First-principles data

When TaNbMo6 [P4/mmm] is calculated with BEEF-vdW, the volume is 16.4 Å^3/atom.
We ran PET-OMAD-S (machine-learned potential) on cubic InZnAu [F-43m, #216] and found that its speed of sound (longitudinal, polycrystalline) is 3.054 km s⁻¹, its polycrystalline transverse sound velocity is 1.010 km s⁻¹ and its Θ_D (elastic) is 124.9 K.
We ran r²SCAN on trigonal Al3BN2P2 [P3m1, #156] and found that its electronic DOS in a window of about ±0.2 eV centered on the Fermi energy is 0.035 states/eV per atom.
When tetragonal In2ScYN4 [P4mm, #99] (+2% biaxial strain in the (001) plane) is calculated with HSE, the computed band-gap energy is 1.53 eV.
When orthorhombic CdMg5Te3Se3 [Pmm2, #25] is calculated with HSE, the computed band-gap energy is 0.46 eV.
We ran GGA-PBEsol on tetragonal Pd7Ti [I4/mmm, #139] (+2.4% biaxial strain in the (100) plane) and found that its electronic DOS in a window of about ±0.2 eV centered on the Fermi energy is 0.793 states/eV per atom, its strain-induced change in total energy is 9.130 meV atom⁻¹ and its average in-plane stress (tensile positive) is 4.234 GPa.
We ran MACE-MPA-0 (machine-learned potential) on CdB2SiO6 [R-3] and found that its wavenumber of the lowest-lying optical phonon at the Brillouin zone centre (negative if imaginary) is 146.6 cm^-1.
When Sn4O2F2IBr [Cmm2] is calculated with SevenNet-l3i5+D3(BJ) (machine-learned potential) (remark: doubtful: the cell and its end members may not have kept one structure), the formation energy referenced to the Cmme phases of Sn2OFBr and Sn2OFI is 2.707 meV atom⁻¹.
We ran r²SCAN on tetragonal Ru2ZrN3 [P4/mmm, #123] and found that its electronic DOS in a window of about ±0.4 eV centered on the Fermi energy is 0.624 states/eV per atom, its spin polarization around the Fermi energy is -43.86 % and its maximum site-projected spin moment is 1.083 Bohr magnetons.
When hexagonal Al3Rh [P63/mmc, #194] (on the lattice of CoAl3) is calculated with LDA, the computed band-gap energy is 0.00 eV.
In experiments on unstrained PdSe2 (distorted pyrite-type orthorhombic, Pbca), the density is 6.77 g/cm³. We ran rVV10 on monoclinic palladium diselenide [P21/c, #14] (-1% biaxial strain in the (001) plane) and found that its cell parameter a is 4.197 angstrom, its lattice parameter b is 5.866 angstrom, its unit-cell parameter c is 6.028 angstrom, its ρ_calc is 6.424 g/cm3, its mean distance to the closest neighbouring atom is 2.481 angstrom and its shortest bond length from Pd to its first coordination sphere is 2.510 angstrom.
When VCo3Al2 [P4/mmm] (+2.4% uniaxial strain along [001]) is calculated with GGA-PBEsol (remark: without LO-TO splitting), the maximum zone-center phonon frequency (no LO-TO splitting) is 368 cm^-1.
We ran GGA-PBEsol on tetragonal GaY5 [P4/mmm, #123] (remark: without LO-TO splitting) and found that its maximum zone-center phonon frequency (no LO-TO splitting) is 150 cm^-1.
When rhombohedral ordered Mg0.5Zn0.5Se [R3m, #160] is calculated with AFQMC, the atomisation energy per atom is 3.222 eV/atom.
We ran GGA-PBEsol on hexagonal CuSrAs [P63/mmc, #194] (remark: without LO-TO splitting) and found that its maximum zone-center phonon frequency (no LO-TO splitting) is 210 cm^-1.
When triclinic Bi3SbS4Br4 [P1, #1] (+2.4% biaxial strain in the (100) plane, other dimensions held) is calculated with TASK, the computed lowest direct bandgap is 2.621 eV.